Computed values

1. cyclo[CH2CHCHCHCHCH] adsorbed on Rh(111) precovered with 7.9 CO per nm², 1.01 nm² cell: rev-vdW-DF2 net Bader charge on the adsorbate 0.23 e, work function change on adsorption -0.95 eV, highest harmonic wavenumber of the adsorbate 3115 cm-1
2. dried amorphous SiO$_{2}$ with strained, exposed Si sites, 1.4 free OH/nm² and adsorbed SiF$_{4}$, non-dissociative adsorption, θ = 0.69 nm⁻²: r²SCAN+rVV10 (remark: one small patch, and a learned potential made the glass; the surface is metastable, as it has a lower form; at best metastable, as a reacted form is lower in r2SCAN+rVV10) net Bader charge on the adsorbate -0.03 e, vacuum level shift on adsorption -0.01 eV
3. atomic Br adsorbed on Mo(110) precovered with 6.2 Br per nm², 1.12 nm² cell: rev-vdW-DF2 net Bader charge on the adsorbate -0.48 e, work function change on adsorption 0.01 eV, highest harmonic wavenumber of the adsorbate 159 cm-1
4. NH2NH adsorbed on Ir(111) precovered with 11.6 F per nm², 1.03 nm² cell: rev-vdW-DF2 net Bader charge on the adsorbate 0.15 e, work function change on adsorption -0.90 eV, highest harmonic wavenumber of the adsorbate 3223 cm-1
5. adsorbed Ru(CH$_{3}$)Cl(CO)$_{3}$ on Ru(0001): rev-vdW-DF2 net Bader charge on the adsorbate -1.05 e, work function change on adsorption (one adsorbate per 1.02 nm²) 0.42 eV, highest harmonic wavenumber of the adsorbate 3068 cm-1